DFT results

| formula | symmetry | system | theory | remark | formation energy [eV/atom] |
|---|---|---|---|---|---|
| Si2GeSn | P-4m2 | - | MACE-MPA-0 (machine-learned potential) | - | 0.11 |
| Ni2Pd | P-3m1 | - | DFT-PBEsol | doubtful | 0.08 |
| Ni2Cu3Al3 | C2/m | - | vdW-DF-cx | - | -0.28 |
| HgZn2SeTe2 | P3m1 | - | DFT-PBEsol | - | -0.34 |
| CoCu2Sn | P-6m2 | - | DFT (LDA) | not the ground state | 0.46 |
| TaSnSe4 | - | ultrathin sheet | DFT-PBE | doubtful: it includes the strain energy of another functional's geometry | -0.55 |
| SiSSe | P3m1 | - | PBE+D3(BJ) | - | -0.51 |
| Ge2SnN4 | R3m | - | revPBE | doubtful: it includes the strain energy of another functional's geometry | 0.26 |
| YScLa2O6 | P-3m1 | - | MACE-MPA-0 (machine-learned potential) | - | -3.30 |
| Rb2FeZn4Sb4 | Cmcm | - | DFT-PBE | - | -0.12 |
| Ge5Si7 | Cm | - | DFT-PBEsol | - | 0.02 |
| W3NbS8 | P-6m2 | - | DFT (LDA) | doubtful: it includes the strain energy of another functional's geometry | -1.16 |
| Mn7SbO12 | Cm | - | PBE+U | - | -1.92 |
| LuAlTa2Se8 | Cm | - | DFT-PBE | - | -0.78 |
| Mo3Fe3SnGe | Pm | - | DFT-PBEsol | doubtful: it includes the strain energy of another functional's geometry | 0.11 |
| NiPS4 | - | sheet | DFT-PBE | doubtful: it includes the strain energy of another functional's geometry | -0.16 |
| Gd3Pt6NiC2 | P63/mmc | - | PBE+U | - | -0.33 |
| Ge2ZrNbO6 | Amm2 | - | DFT-r2SCAN | - | -2.22 |
| AuCuSn2 | P-31m | - | DFT-PBEsol | - | -0.14 |
| Cr2AsBr2I | Pmm2 | - | rev-vdW-DF2 | - | -0.42 |
| Pb2BiTaO6 | Amm2 | - | DFT (LDA) | doubtful: it includes the strain energy of another functional's geometry | -1.88 |
| CoNiCu | P3m1 | - | DFT-PBE | - | 0.06 |
| Pd2Se3S | P2_1 | - | rev-vdW-DF2 | - | -0.28 |
| HfW2CN2 | P-3m1 | - | MACE-MPA-0 (machine-learned potential) | - | -0.62 |
| Bi4S3Te3 | C2/m | - | PET-MAD-S 1.6+D3(BJ) (machine-learned potential) | - | -0.35 |
| InGa5Se6 | Cm | - | PET-MAD-S 1.6+D3(BJ) (machine-learned potential) | - | -0.68 |
| Cd3GeS4 | R3m | - | DFT-PBEsol | - | -0.50 |
| Zn5SeTe4 | I-4 | - | DFT-PBEsol | - | -0.45 |
| HfTi3Si4 | P2_1/m | P21/m order with 40% unlike pairs | DFT-r2SCAN | - | -0.80 |
| MoSnS4 | P2/m | - | vdW-DF | - | -0.59 |
| NiRu | R-3m | - | DFT-r2SCAN | doubtful: it includes the strain energy of another functional's geometry | 0.20 |
| MgZn2S3 | Cm | Cm order | DFT (LDA) | - | -1.09 |